Simulation summary

amorphous InZnO_x (In/Zn = 2/1), In atom (bonded to 5 O; 2.43 Å from the defect) at an O vacancy (charge +2; the missing O was bonded to 3 In and 1 Zn; nearest metals Zn at 2.1 Å, In at 2.4 Å, In at 2.5 Å, In at 3.0 Å and Zn at 3.7 Å)
functional: LAK on r2SCAN geometries
remark: such values missed their lab check, which had only other elements; a learned potential made the glass; includes a lasting rearrangement of the glass
¹¹⁵In C_Q: 293 MHz

amorphous InGaO_x (In/Ga = 3/1), In atom (bonded to 6 O; 3.14 Å from the defect) at interstitial H (charge -1; as H on metal; nearest metals In at 1.8 Å, In at 1.9 Å, Ga at 2.8 Å, In at 3.1 Å and In at 3.4 Å)
functional: r2SCAN
remark: such values missed their lab check, which had only other elements; a learned potential made the glass; usually not the lowest form at this charge
¹¹⁵In C_Q: -122 MHz
electric-field-gradient (EFG) asymmetry η: 0.73

amorphous In-Zn oxide (In:Zn = 5:1), In atom (bonded to 5 O at 2.11 to 2.20 Å), defect-free, quenched sample 3
functional: r2SCAN with semicore states
remark: such values missed their lab check, which had only other elements; a learned potential made the glass
¹¹⁵In C_Q: 152 MHz

amorphous multicomponent oxide with In, Ga and Zn cations in a mole ratio of 2:1:2, In atom (bonded to 4 O at 2.03 to 2.18 Å), no defects, quench #6
functional: r2SCAN with semicore states
remark: such values missed their lab check, which had only other elements; a learned potential made the glass
¹¹⁵In C_Q: 252 MHz